1. α-Al2O3, O vacancy neighboring an interstitial H atom, charge 0, spin 1/2, about C1 symmetry, nucleus: Al with 5 O at 1.87 to 2.02 Å, with the most spin: PBEsol on HSE06 geometries (remark: this charge is never the stable one) quadrupole coupling constant CQ(²⁷Al) -4.12 MHz, atomic spin population (Voronoi partitioning) 0.255 electrons